First-principles data

Q: What does r2SCAN give for a neutral O vacancy in K3NiO2 (P41212) (24-atom cell, from the pure elements)?
A: The formation energy is 4.94 eV.

Q: What does HISS give for Mg₄Au₃Bi (R3̄m, no. 166)?
A: The N(E) within ~0.4 eV of EF is 0.246 states/eV per atom.

Task: estimate the r2SCAN result for the (10-10) surface of V5Cr (P63/mmc) (4.3 Å film).
Answer: N(E) within ~0.2 eV of EF 1.477 states/eV per atom

Task: estimate the HSE06 result for Sr2MgIn3Al4 (P-4m2).
Answer: N(E) within ~0.4 eV of EF 0.224 states/eV per atom

Q: What does HSE06+BSE give for H₄NCl phase III?
A: The binding energy of the lowest zero-momentum exciton is 0.677 eV, the photon energy of the first optically allowed exciton resonance is 5.768 eV and the n_BSE(589 nm) is 1.789.
Measurements on H4NCl (α) find a refractive index of 1.6613 (at 431 nm).

Task: estimate the vdW-DF result for the point defect B(C) (site 2 of 3) in Mo₄C₃Si (Pmm2, no. 25) (dopant: B, 8.33%).
Answer: N(E) within ~0.4 eV of EF 0.414 states/eV per atom

Task: estimate the rev-vdW-DF2 result for TiRh₆Al₅ (Cmmm, no. 65).
Answer: N(E) within ~0.4 eV of EF 0.505 states/eV per atom

Task: estimate the HSE12s result for a (010)-oriented In₂ZrF₆ surface (C2/m, no. 12) (7.7 Å slab).
Answer: CBM depth below vacuum 3.15 eV